Simulation summary

* Co1 Hf1 Ni1 Si2 (space group I-4m2): PBE unit cell dimension a 3.735 Å, unit cell dimension c 9.695 Å, ρ 8.649 g/cm³, nearest-neighbor distance averaged over all atoms 2.382 Å, min. internuclear distance 2.257 Å
* Au2AgSn (space group Cmcm), (001) surface, 4.9 Å film: PBEsol workfunction 4.61 eV
* S3 Sb4 Se3, sheet: HSE06 (remark: doubtful: a label or description may not fit the structure that was computed) computed band-gap energy 1.31 eV
* Cd1 S1 Se2 Zn2 (11-20) (space group P3m1), 10.1 Å thin film: GLLB-SC computed band-gap energy 3.08 eV
* Pd2In3 (space group P-3m1), (10-10) surface, 4.0 Å film: PBE nearest-neighbor distance averaged over all atoms 2.715 Å, film thickness measured between the outermost atomic centers 2.923 Å, min. internuclear distance 2.708 Å
* In2CS (space group P3m1), P substituting for C, 1 in 9: PBEsol unit cell dimension a 3.830 Å, unit cell dimension c 6.644 Å, avg. dopant–NN distance (4 neighbors) 2.531 Å, ΔV_atom/V_atom 2.797 %
* tolbachite (CuCl2), sheet, 4-layer stack: PBE0 max. atomic spin moment ms 0.655 Bohr magnetons
* L12 Sc3In (111), 5.2 Å thin film: PBEsol electronic density of states near the Fermi level (within about 0.2 eV) 1.704 states/eV per atom
* CoCuAl (space group I4mm), (100) surface, 4.3 Å film: MACE-MPA-0 (machine-learned potential) γ_surf 1.94 J m⁻²
* Cd2 S1 Te1 (space group P-4m2): PBE+D3(BJ) mean atomic volume 29.3 Å³/atom
* WMoC (space group P3m1): PET-MAD-S 1.6 (machine-learned potential) (remark: without LO-TO splitting) highest optical phonon frequency at Γ 612 cm⁻¹
* low quartz (SiO2), (0001) facet, 5.5 Å thin film: HSE06 ionization potential 9.49 eV; vs experiment: SiO2 (amorphous): ionisation energy 9.4 eV
* 4H-SiC (space group P63mc), neutral C vacancy (site 2 of 2), 32-atom supercell at -0.75% equibiaxial strain parallel to (0001), C-rich growth conditions: PBEsol (remark: doubtful: it includes the strain energy of another functional's geometry) energy of formation 3.90 eV
* BiSbSeTe2 (space group R3m), sheet, 3 layers: revPBE+D3(BJ) cleaving energy 0.68 J m⁻²
* Ge1 In1 O7 Sc1 Si1 (space group P1): LDA harmonic mean of the directional hole effective masses 2.076 m_e
* Ge6 Pb1 Si4 Sn1 (space group Pm): SCAN (remark: doubtful: it includes the strain energy of another functional's geometry) excess enthalpy over a mechanical mixture of Pmn21 SnSi2Ge3 and Pmn21 PbSi2Ge3 0.935 meV per atom
* D022 TiAl3 (space group I4/mmm), (100) surface, 7.6 Å film: LDA computed band-gap energy 0.00 eV; vs experiment: bulk TiAl3 (phase not stated): band gap 0 eV (metallic, no gap)
* Ir1 Ni3 Si4 Ti4 (space group Pm): LDA electronic density of states near the Fermi level (within about 0.4 eV) 0.628 states/eV per atom
* La1 Mg2 Ni1 (001) (space group Cmcm), 8.2 Å thin film: r2SCAN workfunction 3.20 eV
* Hg2 Mg5 S4 Se4 Zn1 (space group P1): PET-OMat-S+D3(BJ) (machine-learned potential) bulk modulus K 54 GPa
* TiNbO4 (space group I-4m2): BLYP total magnetic moment per atom 0.10 μ_B/atom
* S1 Se3 W2 (space group C2/m): r2SCAN+D3(BJ) mean interlayer d-spacing 6.468 Å
* Al10 Mo1 W1 (space group P312): PBE electronic density of states near the Fermi level (within about 0.4 eV) 0.198 states/eV per atom
* As1 B5 Ga1 Sb5 (space group Cm): MACE-MPA-0 (machine-learned potential) mean atomic volume 19.3 Å³/atom
* xenotime YPO4 (110) (space group I41/amd), 9.7 Å thin film: r2SCAN nearest-neighbor distance averaged over all atoms 1.666 Å, film thickness measured between the outermost atomic centers 9.113 Å, min. internuclear distance 1.529 Å
* Ga5 In1 N6 (space group Cm): MACE-MPA-0 (machine-learned potential) mean atomic volume 12.3 Å³/atom
* Ga4 S1 Se1 Te2 (space group Cm): PBE+D3(BJ) computed band-gap energy 0.55 eV
* rutile (TiO2), Pd dopant on a Ti site, doped with 25% palladium: r2SCAN unit cell dimension a 4.598 Å, unit cell dimension c 2.991 Å, avg. dopant–NN distance (6 neighbors) 1.997 Å, ΔV_atom/V_atom 0.858 %
* Mo1 S4 Zr1 (space group P-6m2), As dopant on a S site (next to 3 Zr), 1 of 16 replaced: PBE+D3(BJ) electronic density of states near the Fermi level (within about 0.4 eV) 0.303 states/eV per atom
* Br1 In1 O1 (space group Pmmn), S dopant on a Br site, doped with 12.5% sulfur: PBE+D3(BJ) total magnetic moment per cell 1 Bohr magnetons, max. atomic spin moment ms 0.450 Bohr magnetons
* Co1 Ge1 Ni3 Si3 (space group Pm), neutral Ge vacancy, 32-atom host supercell, chemical potentials taken from the elemental phases: PBEsol energy of formation 2.41 eV
* Ga1 O3 V1 (space group R-3): PBEsol (remark: doubtful) electronic density of states near the Fermi level (within about 0.4 eV) 0.418 states/eV per atom, electron spin polarization in an energy window around EF 95.65 %